First-principles data

Calculations on Y2Ru2Zn (Immm) with PET-MAD-S 1.6 (machine-learned potential) yield a wavenumber of the lowest-lying optical phonon at the Brillouin zone centre (negative if imaginary) of 86.59 cm^-1.

Calculations on Co2Fe3 (C2/m) with PET-OMat-S (machine-learned potential) yield a wavenumber of the lowest-lying optical phonon at the Brillouin zone centre (negative if imaginary) of 150.7 cm^-1.

Calculations on Hf2PtS5Se (P3m1) (uniaxial strain ∥ [1-100]: +2%) with PET-MAD-S 1.6+D3(BJ) (machine-learned potential) yield a wavenumber of the lowest-lying optical phonon at the Brillouin zone centre (negative if imaginary) of 21.36 cm^-1.

Calculations on TaTiNb4Si4 (P4/m) ((001) plane strained biaxially by -0.5%) with HSE06 yield a wavenumber of the lowest-lying optical phonon at the Brillouin zone centre (negative if imaginary) of 106.4 cm^-1.

Calculations on Hf2V3Co (R-3m) (+1% uniaxial strain along [11-20]) with PBEsol yield a wavenumber of the lowest-lying optical phonon at the Brillouin zone centre (negative if imaginary) of 106.8 cm^-1.

Calculations on ordered Mg0.5Zn0.5S0.5Se0.5 (R3m) ((10-10) plane strained biaxially by +1.5%) with r²SCAN yield a wavenumber of the lowest-lying optical phonon at the Brillouin zone centre (negative if imaginary) of 41.77 cm^-1, an orientationally averaged electronic relative permittivity εr,∞ of 4.922 and a directionally averaged long-wavelength refractive index of 2.219.

Calculations on BaCoNiP2 (I-4m2) with HSE06 yield a wavenumber of the lowest-lying optical phonon at the Brillouin zone centre (negative if imaginary) of 97.94 cm^-1.

Calculations on Ni2AuGa (P4/mmm) ((001) plane strained biaxially by +2.4%) with PBEsol yield a wavenumber of the lowest-lying optical phonon at the Brillouin zone centre (negative if imaginary) of 89.03 cm^-1.

Calculations on RbMg4Sb3 (P4/mmm) (pressure: 2 GPa) with r²SCAN yield a wavenumber of the lowest-lying optical phonon at the Brillouin zone centre (negative if imaginary) of 56.41 cm^-1.

With HSEsol, we obtain for Mg2YSi2 (P4/mmm) ((001) biaxial strain, ε∥ = +1.6%, ε⊥ = 0) a wavenumber of the lowest-lying optical phonon at the Brillouin zone centre (negative if imaginary) of 139.1 cm^-1.

With PET-MAD-S 1.6 (machine-learned potential), we obtain for LaAuCdSb2 (P3m1) a wavenumber of the lowest-lying optical phonon at the Brillouin zone centre (negative if imaginary) of 49.31 cm^-1.

Calculations on CdHg5S2Se4 (P1) ((001) plane strained biaxially by -1%) with PET-MAD-S 1.6 (machine-learned potential) yield a wavenumber of the lowest-lying optical phonon at the Brillouin zone centre (negative if imaginary) of 18.30 cm^-1.

With PBEsol, we obtain for PbPtWO6 (P312) a wavenumber of the lowest-lying optical phonon at the Brillouin zone centre (negative if imaginary) of 58.64 cm^-1, an orientationally averaged electronic relative permittivity εr,∞ of 6.944 and a directionally averaged long-wavelength refractive index of 2.635.

Calculations on Cs2Mg2SbBi (P4mm) with r²SCAN yield a wavenumber of the lowest-lying optical phonon at the Brillouin zone centre (negative if imaginary) of 49.56 cm^-1, an orientation-averaged phonon thermal conductivity at 300 K of 2.088 W/mK, a κL perpendicular to c at 300 K of 2.788 W/mK, a lattice thermal conductivity κL along c at 300 K of 0.690 W/mK and an orientation-averaged phonon thermal conductivity at 300 K for isotopically pure material of 2.113 W/mK.

Calculations on SrIn2O4 (Pnma) (+2.4% uniaxial strain along [001], other dimensions held) with r²SCAN yield a wavenumber of the lowest-lying optical phonon at the Brillouin zone centre (negative if imaginary) of 67.29 cm^-1, an orientationally averaged electronic relative permittivity εr,∞ of 4.224 and a directionally averaged long-wavelength refractive index of 2.055.

With r²SCAN, we obtain for Na4H2O2BrCl (Pm) a wavenumber of the lowest-lying optical phonon at the Brillouin zone centre (negative if imaginary) of 64.95 cm^-1, an orientationally averaged electronic relative permittivity εr,∞ of 2.450 and a directionally averaged long-wavelength refractive index of 1.565.

Calculations on Mg2La (Fd-3m) (in the unit cell of Mg2Y) with PBEsol yield a wavenumber of the lowest-lying optical phonon at the Brillouin zone centre (negative if imaginary) of 66.43 cm^-1.

With PET-OMAD-S (machine-learned potential), we obtain for MoRh2Al3 (P4/mmm) a wavenumber of the lowest-lying optical phonon at the Brillouin zone centre (negative if imaginary) of 116.3 cm^-1.

Calculations on Ge2SnS2Te (P3m1) with PET-MAD-S 1.6 (machine-learned potential) yield a wavenumber of the lowest-lying optical phonon at the Brillouin zone centre (negative if imaginary) of 45.03 cm^-1.

With PET-OMat-S (machine-learned potential), we obtain for AgCuIn2S4 (I-42m) a wavenumber of the lowest-lying optical phonon at the Brillouin zone centre (negative if imaginary) of 38.42 cm^-1, an orientation-averaged phonon thermal conductivity at 300 K of 2.047 W/mK, a κL perpendicular to c at 300 K of 2.178 W/mK, a lattice thermal conductivity κL along c at 300 K of 1.784 W/mK and an orientation-averaged phonon thermal conductivity at 300 K for isotopically pure material of 2.053 W/mK.

Calculations on Ni3CuSn2 (P6/mmm) with PBEsol yield a wavenumber of the lowest-lying optical phonon at the Brillouin zone centre (negative if imaginary) of 62.58 cm^-1, an ab-plane electron-phonon resistivity at 300 K of 14.80 μΩ-cm, a c-axis ρe-ph at 300 K of 3.808 μΩ-cm, an electron-phonon interaction constant lambda of 0.131 and an electronic mean free path at T = 300 K of 21.64 nm.

Calculations on lithium niobite (LiNbO2) with SOGGA yield a wavenumber of the lowest-lying optical phonon at the Brillouin zone centre (negative if imaginary) of 73.05 cm^-1, an orientationally averaged electronic relative permittivity εr,∞ of 8.529 and a directionally averaged long-wavelength refractive index of 2.920.

With PBEsol, we obtain for K4H4TeSSe2 (Cm) a wavenumber of the lowest-lying optical phonon at the Brillouin zone centre (negative if imaginary) of 30.91 cm^-1, an orientationally averaged electronic relative permittivity εr,∞ of 3.380 and a directionally averaged long-wavelength refractive index of 1.839.

With PBEsol, we obtain for Nb3Ag2 (I4/mmm) a wavenumber of the lowest-lying optical phonon at the Brillouin zone centre (negative if imaginary) of 110.7 cm^-1, an ab-plane electron-phonon resistivity at 300 K of 20.30 μΩ-cm, a c-axis ρe-ph at 300 K of 25.33 μΩ-cm, an electron-phonon interaction constant lambda of 0.483 and an electronic mean free path at T = 300 K of 5.854 nm.